Formula; Space group; System; Method; Remark; Result
rhombohedral BaTiO3; R3m; ruthenium interstitial; DD-RSH-CAM; "not converged with the cell's size; a lower state may be missing; less sure for a partly filled d or f shell; an unsure finite-size correction; the carriers may be the host's own; a charge may not be stable; this method missed its lab check"; "(6+/4+) defect level above the top of the valence band 0.67 eV; (6+/4+) defect level below the bottom of the conduction band 4.52 eV"
a-InGaZnO4 cooled at a rate of 3 × 10¹² K/s; -; "O atom (neighbours Ga at 1.87 Å (which has 3 O), Ga at 1.89 Å (4 O), Zn at 2.05 Å (4 O); 2.21 Å from the defect) at an O vacancy holding one H (charge -1; as H on metal; the missing O was bonded to 1 In, 1 Ga and 1 Zn; nearest metals Zn at 1.7 Å, In at 2.0 Å, Ga at 2.6 Å, Ga at 3.4 Å and Ga at 3.6 Å)"; HSE06 ΔSCF on r²SCAN geometries; "not checked against measurements; a learned potential made the glass; metals trap two of the electrons, and in HSE06 such forms are almost never as stable as charge +1; without the cell's charged background, about 0.2 eV higher per unit of positive charge"; O 1s XPS binding energy shift vs. the mean over O atoms in the defect-free film -0.30 eV
Al(CH3)3 adsorbed at Ru(0001) with 3.1 nm⁻² of pre-adsorbed Me-amd; -; 1.59 nm² cell, Me-amd: N,N'-dimethylacetamidinate; rev-vdW-DF2; "this method missed its lab check on clean surfaces; a pose with a barely broken bond is lower; an adsorbed state may be short-lived; it may split as it lands"; adsorption energy E_ads (negative = bound) -0.48 eV
bare Cu(110); -; ordered monolayer of the carboxylic acid C9H18O2 (R-COOH → RCOO* + ½ H2, R = octyl), 5.58 molecules per nm², 1 per cell; rev-vdW-DF2; not checked against measurements; bare-substrate work function 4.74 eV
aqueous cleavage of the Si-Ge bond of Si(OH)2-Ge on an edge of a ten-atom cage cut from silicon and capped with H, as on a (100) face, with Si elsewhere (a cluster model of SiGe) by water; -; associative pathway in pure water, 3 extra explicit H2O; LC-ωPBE-D3(BJ)/SMD//B3LYP-D4; this method missed its lab check; "ΔG of the reactant complex vs. separated reactants (25 °C) 8.3 kJ/mol; G_rel of the 1st TS (forming Si–O bond, 25 °C, zero at separated reactants) 53.6 kJ/mol; free energy of intermediate 1 (adduct) at 25 °C with respect to the separated reactants 51.2 kJ/mol; Gibbs energy of the Si–Ge cleavage/H-transfer transition state TS2 at 25 °C relative to the reactants at infinite separation 68.0 kJ/mol; second-intermediate free energy referenced to the free reactants (bond broken, entering group bonded to the centre, 25 °C) 65.5 kJ/mol; G_rel of the 3rd TS (2 H transfers, T = 25 °C, separated reactants as reference) 61.5 kJ/mol"
the reaction Zr(MeCp)2* → Zr(MeCp)* + (MeCp)* on Si-terminated ZrSi2(021) (axes c < a < b); -; -; harmonic transition-state theory on optB88-vdW//rev-vdW-DF2; "the same calculation in rev-vdW-DF2 missed its lab check on barriers; DFT didn't follow the whole path"; "log10 of the forward rate constant in s⁻¹ at 200 °C 1.5; log10 of the forward rate constant in s⁻¹ at 300 °C 3.5; log10 of the forward rate constant in s⁻¹ at 400 °C 5.0; log10 kb (s⁻¹ per site, unit coverages) at 300 °C 0.6"
Co deposition on an Co(0001) substrate by thermal ALD with sequential exposures to CoCl2 and then CH3CH(CH3)OH; -; doses: 10 Pa for 2 s then 100 Pa for 10 s, with 5 s purges; a mean-field microkinetic model on r²SCAN+rVV10//rev-vdW-DF2 (worse than guessing on published processes); "this model missed its lab check; growth may be false or begin too cold, as the functionals may put it too far downhill; no growth of Co"; "net Co growth per cycle at 300 °C 0.00 atoms/nm²; net Co growth per cycle at 400 °C 0.00 atoms/nm²"
amorphous SiOCN with 11% H (modelled as Si40O40N18C10H14); -; reaction Si-C + CH3OH → Si-OCH3 + H-C of one molecule with one Si-C bond, at one 1.88 Å bond picked as typical, with the attacked Si bonded to 2 O, 1 N and 1 C, and the leaving C to 2 H and 2 Si at angles of 106°, 106° and 129° to the bond; r²SCAN+rVV10; "not checked against measurements; the glass is a bond-switching model"; pre-reaction complex (PRC) formation energy from the free gas molecule and the empty glass host -0.03 eV
Pd2Al3; P-3m1; (10-10) facet, D513 structure, 18.2 Å slab, relaxed in the 1×1 cell, cut between atomic planes 1.22 Å apart, with Al outermost on one side and Pd and Al on the other; r2SCAN; -; "E_vac − EF (on the side cut with Al outermost) 3.98 eV; E_vac − EF (on the side cut with Pd and Al outermost) 4.31 eV"
step Si2H6* + Cl* → SiH3SiH2* + HCl* on Si-terminated Mo3Si(110) at a pre-existing Cl coverage of 8.9 per nm²; -; slab area 1.35 × 10⁻¹⁴ cm² per cell; r²SCAN+rVV10//rev-vdW-DF2; "the same calculation in rev-vdW-DF2 missed its lab check on clean surfaces' barriers; the barrier may be too high, as the path starts above the reactants' lowest state; the surface itself rearranges; the layer rearranges into a higher form than its reference, and a lower one may exist; the clean surface was searched harder than the layer; it binds differently on the clean surface"; coverage-induced shift of the transition-state energy from its clean-surface value, both relative to the gas phase 4.07 eV
bixbyite In2O3; Ia-3; N on O's site next to a vacancy of In, on the In site with 6 O neighbours at a mean 2.19 Å, net spin 1 μB at charge +3 and 0 μB at charge +2; HSE06; "it has rearranged away from the named sites; one charge is never the lowest (negative U); the same atoms are lower as another defect; such values missed their lab check"; "effective phonon frequency ħΩ for charge state +3 in the +3/+2 configuration coordinate diagram 26 meV; E(q = +2, Req of q = +3) − E(q = +2, Req of q = +2) 1.09 eV; Huang–Rhys factor in charge state +2, starting from the geometry of charge state +3 32; effective phonon frequency ħΩ for charge state +2 in the +3/+2 configuration coordinate diagram 30 meV; PL band width W(0 K) for electron capture by the +3 state 0.47 eV"
an extra Li atom in amorphous Ta39Al14N47; -; relaxed from the largest voids, mean over sites; RPBE on r²SCAN geometries; "the same calculation in r2SCAN missed its lab check; a learned potential made the glass; other atoms move most in some hops; single hops understate the barrier to diffusion"; "lowest single-hop migration barrier 1.15 eV; insertion energy at the transition state of the easiest hop, with respect to bulk Li 1.00 eV"
structurally amorphous Co35Mo65; -; melt-quenched, ferromagnetic initial moments, static lattice, two-current model; r²SCAN + Kubo-Greenwood on PBEsol geometries; "the same calculation in PBEsol missed its lab check on glasses; spin mixing could raise it; this functional tends to overestimate metals' moments; a learned potential made the glass"; residual resistivity ρ0 111 μΩ-cm
reaction Al(CH3)2Cl* → Al(CH3)2* + Cl* on Al-terminated Al3Ta(110) precovered with 8.6 CH3O per nm²; -; slab area 1.4 × 10⁻¹⁴ cm² per cell; optB88-vdW//rev-vdW-DF2; "the same calculation in rev-vdW-DF2 missed its lab check on clean surfaces' barriers; an adsorbed state may be short-lived; the layer has a lower arrangement that the search missed; the saddle has no imaginary mode on a rigid slab; the surface itself rearranges; the layer rearranges into a higher form than its reference, and a lower one may exist"; forward activation barrier from the adsorbed reactant 2.00 eV
TaSi2; P6222; Re migration by the vacancy mechanism, on Ta's site, paired with a vacancy of Ta; RPBE on r²SCAN geometries; "not checked against measurements; an upper bound; activation energies built on it missed their lab check"; "Em along [001] 5.53 eV; Em (3D), upper bound 5.71 eV; highest saddle-point energy for solute jumps, relative to the most stable solute–vacancy pair 5.26 eV"
amorphous In-Zn-O with In:Zn = 5:1; -; "In atom (bonded to 6 O; 2.81 Å from the defect) at interstitial H (charge +1; as a hydroxyl; nearest metals Zn at 2.4 Å, In at 2.6 Å, Zn at 2.7 Å, In at 2.7 Å and In at 2.8 Å)"; r2SCAN; "not checked against measurements; a learned potential made the glass; without the cell's charged background, about 0.2 eV higher per unit of positive charge; with the core hole its sign may differ"; "initial-state In 1s binding energy relative to the average for indium in the defect-free film 0.32 eV; initial-state ΔBE(In 1s) vs. the same atom without the defect 0.34 eV"
amorphous In-Ga-Zn-O (In:Ga:Zn = 2:1:1); -; "O atom (bonded to 4 In; 2.92 Å from the defect) at an O vacancy with one H 2.2 Å away (charge -1; as H on metal; the missing O was bonded to 1 In and 2 Ga; the metals nearest to the vacant site are Ga at 1.0 Å, Ga at 1.8 Å, In at 2.7 Å, In at 3.0 Å and Zn at 3.4 Å)"; r2SCAN; "such values missed their lab check; a learned potential made the glass; metals trap two of the electrons, and in HSE06 such forms are almost never as stable as charge +1"; "oxygen-17 quadrupolar coupling C_Q 1.46 MHz; ηQ 0.81"
pristine tungsten (110) substrate; -; O atom (bonded to H and C, and to W of the surface) of intact adsorbed CF3COOH, at a coverage of 0.88/nm²; r²SCAN ΔSCF on r²SCAN+rVV10 geometries; not checked against measurements; "O 1s BE shift (adsorbate-free surface WF added, ref. O bound to H and C in CF3COOH gas) -2.93 eV; initial-state part of the O 1s shift (relative to O bonded to H and C in gaseous CF3COOH, after adding the adsorbate-free surface's work function) 0.41 eV; final-state (screening) part of the O 1s shift (relative to O bonded to H and C in gaseous CF3COOH, after adding the adsorbate-free surface's work function) -3.34 eV"
V_N–H complex near the SiO2/polar GaN interface; -; SiO2/GaN interface 1, gallium-polar (0001) orientation of the GaN, 1.3 Å into the GaN; HSE06; "one site in one model; includes a wider rearrangement of the stack; its depth differs with its charge; this method missed its lab check"; (+2/0) charge transition level above the VBM of GaN 2.02 eV
initially bare Nb(110), after adsorbing 19.6 H per nm²; -; reaction 1/2 H2(g) → H(surface), 0.92 nm² cell; RPBE//r²SCAN+rVV10; r2SCAN+rVV10 missed its lab check; "cumulative average reaction energy up to this coverage, starting from zero -0.63 eV; incremental reaction energy, averaged from 13.0 per nm² up to this coverage -0.29 eV"
single Pt adatom on monolayer h-BN under 1.5% of biaxial tension; -; -; r²SCAN+rVV10; -; "minimum adatom–N distance in the ground-state adsorption geometry 2.00 angstrom; height above the topmost atom of the clean surface at the most stable adsorption site 2.05 angstrom; Bader charge in the most favourable adsorption site -0.09 e; absolute Hirshfeld spin moment of the adatom at its most stable site 0.00 Bohr magnetons"
pristine molybdenum (110) substrate; -; "surface Mo atom (bonded to 10 Mo, and to N of the adsorbate; 0.1 Å above the adsorbate-free surface's top heavy atom) beside intact adsorbed SiH2(NMe2)2, at a coverage of 0.89/nm²"; r²SCAN ΔSCF on r²SCAN+rVV10 geometries; its lab check passed, but had no case like this; "Mo 3d5/2 core-level binding energy relative to EF (calibrated against one experimental peak) 227.85 eV; Mo 3d5/2 binding energy shift relative to the substrate peak -0.05 eV; Mo 3d5/2 CLS in the initial-state approximation, relative to the substrate peak 0.10 eV; Mo 3d5/2 core-level shift from the substrate line (final-state part only) -0.15 eV"
decomposition of SiH3CH3* to SiH2CH3* + H* over silicon-terminated NiSi2(111) with preadsorbed nickel (15.6 atoms/nm²); -; slab area 1.15 × 10⁻¹⁴ cm² per cell; r²SCAN+rVV10//rev-vdW-DF2; "the same calculation in rev-vdW-DF2 missed its lab check on clean surfaces' barriers; the top lies below the separated reactants or products"; "forward activation barrier from the adsorbed reactant -0.01 eV; reverse Ea relative to isolated adsorbed products 0.28 eV; saddle-point energy with respect to the gaseous reactant -1.97 eV"
Al(CH3)Cl2* → Al(CH3)Cl* + Cl* on Al-precovered Al/Co-terminated CoAl(110) (13.2 Al/nm²); -; slab area 0.91 × 10⁻¹⁴ cm² per cell; harmonic transition-state theory on r²SCAN+rVV10//rev-vdW-DF2; "the same calculation in rev-vdW-DF2 missed its lab check on clean surfaces' barriers; a bond is so stretched that an adsorbate may be little more than its pieces; the saddle has no imaginary mode on a rigid slab; the slab's lower magnetic state isn't used; may be too fast, as any rise to the separated fragments isn't counted; a reactant or product has no intact minimum; further bonds break past the saddle"; "log10 of the forward rate constant in s⁻¹ at 200 °C 9.2; log10 of the forward rate constant in s⁻¹ at 300 °C 9.8; log10 of the forward rate constant in s⁻¹ at 400 °C 10.1"
wurtzite GaN; -; manganese replacing gallium neighboring fluorine replacing nitrogen, charge state +2, S = 2, approximately Cs symmetry; HSE06; -; "net spin magnetization summed over all F sites 0.05 electrons; net spin magnetization summed over all Ga sites 0.08 electrons; net spin magnetization summed over all Mn sites 3.88 electrons; net spin magnetization summed over all N sites -0.02 electrons"
aqueous-phase HF2⁻ attack cleaving the Ti–N linkage of the Ti(OH)3-NHTi(OH)3 cluster representing an oxidized titanium nitride surface; -; 3 extra explicit H2O, [etchant] = 1 M, incoming ligand coordinates to the metal first; r²SCAN-D4/SMD//B3LYP-D4; "this method missed its lab check; includes the metal's uptake of water; the metal may hold too few waters; forms with a further bridge, which can be much lower, were left out"; Gibbs energy ΔG of the post-reactive complex relative to the reactants at infinite separation (25 °C) -146.7 kJ/mol
a-Si3N4 with 4.3 NH2/nm² and 4.3 NH/nm²; -; etch step (*N)3Si(NH2) + HF(g) + NH3(g) → (*N)3SiF + NH3(g) + NH3(g) (HF replacing NH2, with NH3 as the proton's relay), Si site with initial Si-N bond lengths of 1.73, 1.73, 1.79 and 1.79 Å, cleavage of the 1.73 Å bond, 1.16 nm² surface cell; transition-state theory on r²SCAN+rVV10; "this method missed its lab check on barriers; a proton is already shared or passed in the adsorbed state; its edge-sharing tetrahedra may be unusually reactive; one patch of a glass that a learned potential made; one site of one small amorphous model; the surface is metastable, as it has a lower form"; "log10 of the rate constant in s⁻¹ for reaction from the adsorbed state at 25 °C -6.4; log10 of the rate constant in s⁻¹ for reaction from the adsorbed state at 250 °C 1.9; log10 of the rate constant in s⁻¹ for reaction from the adsorbed state at 600 °C 6.3"
one Na adatom on the clean monoclinic ZrO2(-111) surface; -; -; transition-state theory on r²SCAN+rVV10; this method missed its lab check on barriers; "per-path rate constant for hopping in the lowest-barrier direction at 25 °C 13000 s⁻¹; per-path rate constant for hopping in the lowest-barrier direction at 100 °C 680000 s⁻¹; per-path rate constant for hopping in the lowest-barrier direction at 250 °C 6.2e+07 s⁻¹; per-path rate constant for hopping in the lowest-barrier direction at 400 °C 7.5e+08 s⁻¹"
Rh(NH2)Cl2···NH3 precursor complex on the gas-phase protolysis pathway to Rh(NH2)2Cl + HCl; -; triplet state; ωB97M-V//ωB97X-D3(BJ); not checked against measurements; enthalpy relative to the separated reactants at 298 K -157.4 kJ/mol
clean (10-10) surface of In0.25Ga0.75N; -; "reaction Ga(CH3)3(g) → Ga(CH3)2* + CH3* (dissociative adsorption; Ga(CH3)2 goes to the N atom and CH3 to the Ga atom) at two bonded surface atoms (bare Ga and bare N), slab model with a 1.39 nm² lateral cell"; RPBE//r²SCAN+rVV10; "r2SCAN+rVV10 missed its lab check on barriers; a barrierless path may exist; one random arrangement of the alloy; the saddle may be that of another motion"; "activation energy from the adsorbed state 0.04 eV; apparent activation energy (TS relative to the separated reactants) -0.36 eV; reverse activation barrier Ea(rev) 0.90 eV"
bare tetragonal W2N(001), of the β-Mo2N type; -; ordered monolayer of the thiol C10H5F17S (R-SH → RS* + ½ H2, R = 1H,1H,2H,2H-perfluorodecyl), 2.18 molecules per square nanometre, with 2 in the computational cell; rev-vdW-DF2; "not checked against measurements; the uncoated surface has a lower, rebuilt form"; "per-molecule reaction energy ΔEr (from the uncoated surface and gaseous reactant, ΔEr < 0 favorable) -2.85 eV; area-normalized reaction energy with respect to the uncoated substrate and the vapor (negative values favorable) -6.2 eV/nm²"
Sb substituted for one Ti atom 0.2 Å below the TiN(100) surface; -; optimized geometry has Sb off its nominal site; rev-vdW-DF2; -; "vertical position of Sb above the clean surface's outermost atoms 0.83 angstrom; off-site displacement of Sb 1.00 angstrom; shortest Sb–N distance 2.28 angstrom; Bader charge of the antimony atom 1.39 e; largest atomic displacement in the host lattice 0.08 angstrom"